Simulation summary

Task: estimate the PET-OMAD-S (machine-learned potential) result for CsLiMgS2 (space group I-4m2).
Answer: heat of formation -1.41 eV atom⁻¹

Q: What does GW (G0W0@HSE06) give for substitutional Zr on the Ti site in NiCr2TiO6 (space group R3) (1 out of 4)?
A: The calculated largest spacing between adjacent energy levels near the Fermi level is 4.253 eV and the calculated energy separation between the highest filled and lowest empty states is 4.253 eV.